First-principles data

1. ZrNbTe₄ (C2/m, monoclinic), 2D form, 2 layers: rVV10 density of states within about 0.2 eV of the Fermi energy 0.622 states/eV per atom
2. delta-TiH2 (Fm-3m), (111) surface, 12.6 Å film: r2SCAN (remark: doubtful: the average over energy may be far from the value at the Fermi level itself, and can even change the other way) density of states within about 0.2 eV of the Fermi energy 0.630 states/eV per atom
3. Mg₂Sc₂Zr, (001)-oriented film, about 11 Å thick (on the ordered crystal's own axes), with Hg for the outermost Mg: rev-vdW-DF2 density of states within about 0.2 eV of the Fermi energy 1.282 states/eV per atom
4. Mg3Y2 (P4/mmm), (110) surface, 7.9 Å film: HSE06 density of states within about 0.2 eV of the Fermi energy 0.800 states/eV per atom
5. HfAu4Ga (Cmmm), (100) surface, 7.3 Å film: TASK density of states within about 0.2 eV of the Fermi energy 0.400 states/eV per atom
6. MgHfZn (P4/nmm, tetragonal): optB88-vdW density of states within about 0.2 eV of the Fermi energy 0.533 states/eV per atom
7. Ir₂Ni (110) surface (Immm, orthorhombic), 13.0 Å film: LDA (VWN) density of states within about 0.2 eV of the Fermi energy 1.217 states/eV per atom
8. HfTe4 (P4/mcc), (110) surface, 18.4 Å film: HSE06 density of states within about 0.2 eV of the Fermi energy 0.095 states/eV per atom
9. MoRh₅Ga₄ (P4/mmm, tetragonal): PBEsol density of states within about 0.2 eV of the Fermi energy 0.448 states/eV per atom, Hill-averaged shear modulus GH 79.86 GPa, E_VRH 214.7 GPa, elastic stiffness constant C11 369.0 GPa, elastic stiffness constant C12 115.2 GPa, elastic stiffness constant C13 210.6 GPa
10. Ti2Co2Pd (P4/mbm), (100) surface, 6.7 Å film: r²SCAN+rVV10 density of states within about 0.2 eV of the Fermi energy 0.887 states/eV per atom
11. YScMn₂CSi₂ (010) surface (Cm, monoclinic), 3.7 Å film: r2SCAN density of states within about 0.2 eV of the Fermi energy 0.459 states/eV per atom, spin polarization near EF -30.80 %, max. atomic spin moment ms 3.057 Bohr magnetons
12. Nb₆Mo₅Pt (001) surface (Immm, orthorhombic), 20.3 Å film: PBEsol density of states within about 0.2 eV of the Fermi energy 0.702 states/eV per atom
13. MoRu₃Al₂ (110) surface (P4/mmm, tetragonal), 6.3 Å film: HSEsol density of states within about 0.2 eV of the Fermi energy 0.526 states/eV per atom
14. Nb₅Se₂ (I4/mmm, tetragonal), 2D form, 1 layer: r²SCAN+D3(BJ) density of states within about 0.2 eV of the Fermi energy 0.724 states/eV per atom
15. NiAuIn2 (P-3m1): AM05 density of states within about 0.2 eV of the Fermi energy 0.427 states/eV per atom, mean Fermi speed 8.391 10⁵ m/s
16. HoPdBi (F-43m): PBEsol+SOC density of states within about 0.2 eV of the Fermi energy 1.288 states/eV per atom, max. atomic spin moment ms 3.491 Bohr magnetons, highest atom-resolved orbital moment mL in absolute value 3.764 Bohr magnetons
17. Ti₄MnRh₃ (P4/mmm, tetragonal): mBEEF density of states within about 0.2 eV of the Fermi energy 0.856 states/eV per atom
18. InBNP (Cm, monoclinic): PBEsol density of states within about 0.2 eV of the Fermi energy 0.253 states/eV per atom
19. Ni₃AgSn₂Sb (010) surface (Cm, monoclinic), 6.2 Å film: GAM density of states within about 0.2 eV of the Fermi energy 0.522 states/eV per atom
20. LaIr₂B₂C (100) surface (I4/mmm, tetragonal), 5.8 Å film: r²SCAN+SOC density of states within about 0.2 eV of the Fermi energy 0.425 states/eV per atom
21. ScZrS (P4/nmm), (100) surface, 3.6 Å film: r²SCAN+SOC density of states within about 0.2 eV of the Fermi energy 0.843 states/eV per atom
22. Fe₅AlSi₄ (P4/mmm, tetragonal): HSE12 density of states within about 0.2 eV of the Fermi energy 0.114 states/eV per atom
23. Sc₃Te₄ (110) surface (C2/m, monoclinic), 11.6 Å film: SOGGA density of states within about 0.2 eV of the Fermi energy 0.534 states/eV per atom
24. YRhZn (P-62m), (10-10) surface, 12.2 Å film: PBEsol (remark: doubtful) density of states within about 0.2 eV of the Fermi energy 0.410 states/eV per atom